Calculated properties

crystal & symmetry & case & functional & remark & surface energy [J/m²] \\
\hline
BaPdGe & P213 & (001) surface, 13.5 Å film & HSE06 & doubtful: it includes the strain energy of another functional's geometry & 0.87 \\